First-principles data

PBE run on MnSbS₂Br (C2/m, no. 12) finished: largest atomic spin magnetic moment = 4.523 μ_B
PBE run on cubic strontium titanate, neutral vacant Sr site (Va_{Sr}), 35-atom cell finished: largest atomic spin magnetic moment = 0.104 μ_B